Computed values

the reaction cyclo[C(CHCH2)CHCHCHCHCH]* → cyclo[C(CHCH)CHCHCHCHCH]* + H* on Ru(10-15)
functional: optB88-vdW//rev-vdW-DF2
remark: not checked against measurements
reaction energy (each species adsorbed separately): 0.00 eV

CN(ads) → C(ads) + N(ads) on Mo(110) covered with 10.7 O atoms nm⁻², supercell area of 1.12 nm²
functional: RPBE//rev-vdW-DF2
remark: not checked against measurements; the layer rearranges into a higher form than its reference, and a lower one may exist; the layer has a lower arrangement that the search missed
reaction energy (each species adsorbed separately): -0.65 eV